Simulation summary

interstitial O at the metastable form of the coincidence interface of NiAl(110) with N-terminated wurtzite AlN(000-1), ground-state interstitial site, one solute per 0.93 nm² of interface, 8:11 surface-cell match, rotation angle 12.4°, AlN under 3.7% and -2.7% in-plane strain by r2SCAN (remark: not checked against measurements; an idealized interface, with no sites tried inside the AlN; the clean interface may be only metastable) => segregation energy from an interstitial site in bulk NiAl (negative if bound) -2.72 eV